Simulation summary

| crystal | symmetry | method | enthalpy of formation [eV/atom] | measured |
|---|---|---|---|---|
| Ga2LiNaTe4 | I-4 | r2SCAN+rVV10 | -0.7 | - |
| Be4Mn | R-3m | r2SCAN | 0.0 | - |
| tin(II) tungstate (SnWO4) | P21/m | r2SCAN+rVV10 | -2.0 | SnWO4 (phase not stated): formation enthalpy = -1163 kJ/mol (298 K) |
| Sm3LiSiS7 | P63 | HSE06 | -1.9 | - |
| In3Te4 | R-3m | optB86b-vdW | -0.2 | - |
| PtCaGe | P213 | r2SCAN | -0.9 | - |
| K2NaInBi2 | Ibam | r2SCAN+rVV10 | -0.5 | - |
| 2H-YCuO2 | P63/mmc | r2SCAN+U | -2.7 | - |
| Cu4Sn3 | R-3m | r2SCAN | 0.2 | - |
| 2H-tungsten(IV) selenide | - | r2SCAN+rVV10 | -0.6 | formation enthalpy = -185.3 kJ/mol (298 K) |
| Cu2ZnSiTe4 | I-4 | r2SCAN+rVV10 | -0.2 | - |
| PbAg2Na4Br4Cl4 | I4/mmm | r2SCAN+rVV10 | -1.4 | - |
| NiCoFe4 | P-3m1 | r2SCAN | -0.1 | - |
| B2AsP | P-4m2 | r2SCAN+rVV10 | -0.3 | - |
| CdGe8S | R3m | r2SCAN | -0.1 | - |
| BeLiN | P63/mmc | HSE06+D3 | -1.0 | - |
| Ga2AuTe4 | R-3m | optB86b-vdW | -0.1 | - |
| Zr5S8 | R-3m | r2SCAN | -1.9 | - |
| Pt3Cs2Se4 | Fmmm | r2SCAN+rVV10 | -0.8 | - |
| AuY4N3 | R-3m | PBEsol | -1.5 | - |
| MgSr3BaRbSbTe4 | P4/nmm | r2SCAN | -1.7 | - |
| Nd4TlRb2CsTe8 | C2/m | r2SCAN+rVV10 | -1.6 | - |
| SnNiNa2O4 | C2/m | r2SCAN+U | -1.8 | - |
| Ca7C3N6F8 | P21/m | r2SCANh | -2.6 | - |
| Ni3Pt3Rh4Ir2O18 | P3 | r2SCAN+U | -0.9 | - |
| Au6Pt2Pd19O30 | Cmmm | r2SCAN | -0.5 | - |
| triberyllium diphosphide (Be3P2) | Ibam | r2SCAN | -0.3 | - |
| Bi3Sn4 | I-43d | r2SCAN+rVV10 | 0.1 | - |
| TaVSn2Sb2 | F222 | r2SCAN | -0.1 | - |
| SnGeSi4 | R-3m | r2SCAN | 0.1 | - |
| Cu6Tl4O5 | P31c | r2SCAN+U | -0.6 | - |
| HfAl4C4 | P-3m1 | r2SCAN | -0.4 | - |